DFT results

| Compound | Space group | Case | Method | Remark | Result |
|---|---|---|---|---|---|
| gas-phase oxygen transfer Ru(C2H5)Cp(CO) + N2O → RuO(C2H5)Cp(CO) + N2 | - | - | transition-state theory with Eckart tunneling on ωB97M-V//ωB97X-D3(BJ) | this method missed its lab check on rates; needs a change of spin, so may be far slower | common logarithm of the limiting high-pressure second-order rate constant in cm³/(molecule·s) at 100 °C via the singlet pathway -31.3; common logarithm of the limiting high-pressure second-order rate constant in cm³/(molecule·s) at 200 °C via the singlet pathway -27.5; common logarithm of the limiting high-pressure second-order rate constant in cm³/(molecule·s) at 300 °C via the singlet pathway -25.0; common logarithm of the limiting high-pressure second-order rate constant in cm³/(molecule·s) at 400 °C via the singlet pathway -23.2 |
| gaseous methylaluminium (AlMe) | - | Al atom (bonded to C), molecule in vacuo | PBEsol ΔSCF on r2SCAN+rVV10 geometries | its lab check passed, but lacked some of these elements | Al 2p3/2 core-level shift with respect to Al bound to 3 Cl atoms in gaseous AlCl3 -1.50 eV |
| a-InGaZnO4 | - | O atom (bonded to 3 In and 1 Ga; 3.48 Å from the defect) at an O vacancy (charge 0; the missing O was bonded to 1 In, 1 Ga and 1 Zn; nearest metals Zn at 1.7 Å, Ga at 1.7 Å, In at 2.5 Å, Ga at 2.6 Å and In at 2.9 Å) | LAK on r2SCAN geometries | such values missed their lab check; a learned potential made the glass; includes a lasting rearrangement of the glass; the sign means little, as η is near 1 | ¹⁷O C_Q -2.26 MHz |
| an isolated pair of neutral Ca and Sn atoms | - | lowest electronic state found, head-on collision, by centre-of-mass energy | scalar-relativistic MP2 | not checked against measurements | distance of closest approach at 1 eV 2.304 angstrom; distance of closest approach at 3 eV 2.111 angstrom; distance of closest approach at 10 eV 1.756 angstrom; distance of closest approach at 30 eV 1.449 angstrom; distance of closest approach at 100 eV 1.128 angstrom; distance of closest approach at 300 eV 0.846 angstrom |
| monoclinic (P21/c) ZrO2 with Er on 6.25% of the cation sites and compensating vacancies on 1.56% of the O sites | - | clamped to the polar phase's (001) plane at +2% biaxial strain, in its own lowest orientation, one quasi-random Zr30Er2O63 cell | r2SCAN+rVV10 | not checked against measurements | ε_r^S (static, mean) 19.2; out-of-plane static dielectric constant at constant strain, long and twofold axes lying in the film plane 21.4; direction-averaged optical permittivity 4.77; smallest principal value of ε_r^S (static) 16.5; intermediate principal value of the clamped static dielectric tensor 19.5; greatest principal value of the static relative permittivity tensor at zero strain change 21.5 |
| surface step Ti(NH2)I2* + H* → Ti(NH2)I* + HI* on the N/Ti-terminated (100) face of TiN | - | - | rev-vdW-DF2 | this method puts whole depositions too far uphill | reaction energy at infinite separation of the adsorbed species 1.82 eV |
| α-cristobalite SiO2(101) with 4.9 single silanols per nm² | - | surface O atom (bonded to Si, and to Mo of the adsorbate; 0.4 Å below the adsorbate-free surface's top heavy atom) beside the adsorbed product of the step O-Mo(NtBu)2(NMe2)* + O → O-Mo(NtBu)2(NMeCH2)* + OH (earlier: Mo(NtBu)2(NMe2)2 binds at O-H and loses NMe2 as HNMe2), coverage 0.61 per nm² | r2SCAN+rVV10 | the product may have lower forms | O-Si bond distance 1.59 angstrom; O–Mo bond length to the adsorbate 1.95 angstrom |
| hydrogenated amorphous silicon carbonitride (SiCN:H) with 21% H (modelled as Si46N32C26H28) | - | reaction Si-H + HF → Si-F + H2 of one molecule with one Si-H bond, at one 1.49 Å bond picked as typical, with the attacked Si bonded to H at 1.49, N at 1.87, C at 1.88 and C at 1.98 Å, and the leaving H to 1 Si | r2SCAN on r2SCAN+rVV10 geometries | barely checked against measurements; the glass is a bond-switching model; this glass's gap and easiest reactions may be those of defects; probably about 0.2 eV too low, to judge by coupled cluster on molecules | transition-state energy relative to the gas-phase molecule and pristine glass 1.23 eV; activation energy E_a from the lowest-energy pre-reaction state at the bond 1.59 eV |
| borophosphosilicate glass with three B and two P to 14 Si (modelled as Si28B6P4O75) | - | one N2 molecule, at one cell's bottleneck, in a ring of 5 Si, 1 B, 1 P and 7 O atoms, centred 2.26 Å from the nearest atom of the undisturbed glass, closest contact N to B 2.54 Å | transition-state theory on r2SCAN+rVV10 | not checked against measurements; the glass is a bond-switching model; uncertain by an order of magnitude or more; a real film may be far more permeable | log_10 of the 25 °C dilute-gas permeability through that cell, expressed in mol s⁻¹ m⁻¹ Pa⁻¹ -27.6; log_10 of the 200 °C dilute-gas permeability through that cell, expressed in mol s⁻¹ m⁻¹ Pa⁻¹ -23.0; log_10 of the 400 °C dilute-gas permeability through that cell, expressed in mol s⁻¹ m⁻¹ Pa⁻¹ -20.6; log_10 of the 900 °C dilute-gas permeability through that cell, expressed in mol s⁻¹ m⁻¹ Pa⁻¹ -18.0 |
| MoSi2 (molybdenum disilicide) | I4/mmm | C11b-type, sheared along [100] on the (013) plane, remaining stresses relaxed to zero | r2SCAN | - | frequency of the softest non-translational phonon mode in a small supercell under 17.5% shear strain (negative values denote imaginary modes) 2.18 THz |
| CoCl2(10-14) | - | reaction Co* + 2 Cl* + NMe3(g) → Co vacancy + CoCl2(NMe3)(g) at a top Co atom (originally bonded to 5 Cl), 1.49 nm² cell | rev-vdW-DF2//r2SCAN+rVV10 | not checked against measurements | energy of the overall reaction per atom removed 0.83 eV |
| CH3CH* + O* -> CH2CH* + OH* on Mo (321) | - | - | harmonic transition-state theory on rev-vdW-DF2 | this method missed its lab check on barriers | log10 of the forward rate constant in s⁻¹ at 200 °C, per site at unit coverages 2.8; log10 of the forward rate constant in s⁻¹ at 300 °C, per site at unit coverages 4.5; log10 of the forward rate constant in s⁻¹ at 400 °C, per site at unit coverages 5.7; log10 k_b (s⁻¹ per site, unit coverages) at 300 °C 3.9 |
| a free-standing (111) film of 5 cation layers cut from polar orthorhombic (Pca21) ZrO2 | - | polar axis c, with 1 H2O taken up on each face and 1 × (H⁺ taken off on the positive face and H⁺ added on the negative face) per 46 Å² cell | one-shot HSE06 on r2SCAN+rVV10 orbitals and geometries | not checked against measurements; sensitive to the arrangement of H; the k-mesh can miss a band edge | electron affinity E_vac − E_C (bulk E_C, surface with positive bound polarization charge) 1.99 eV; bulk-referenced electron affinity (negative polarization face) 1.97 eV |
| monoclinic hafnia | P2_1/c | Al–N complex (Al_Hf–N_O), charge -1, spin 1/2, on the O site with 3 Hf at a mean 2.08 Å, about C1 symmetry, nucleus: Hf with 6 O at 2.04 to 2.27 Å and 1 N at 2.20 Å, 2.2 Å from the atom with the most spin | PBEsol on HSE06 geometries | this charge is never the stable one; the isotropic part lacks core polarization | ¹⁷⁷Hf Fermi contact hyperfine interaction -21.7 MHz; ¹⁷⁷Hf anisotropic hyperfine parameter b (A∥ = a + 2b) -0.58 MHz |
| antipolar orthorhombic (Pbca) ZrO2 doped with 12.5 cat.% Ga, charge-compensated by oxygen vacancies on 3.12% of the O sites | - | no applied stress, one SQS realization with cell contents Zr28Ga4O62 | PBEsol | not checked against measurements | shortest edge length of the pseudo-cubic unit cell 5.009 angstrom; intermediate pseudocubic lattice constant 5.057 angstrom; maximum pseudocubic lattice parameter 5.202 angstrom |
| W substituting for one Si atom in the top layer of the Co/Si-terminated CoSi(100) surface | - | - | rev-vdW-DF2 | this method missed its lab check on pure metals | solute segregation energy (zero at the corresponding site 4.4 Å deep, negative where this site is more stable) 0.17 eV |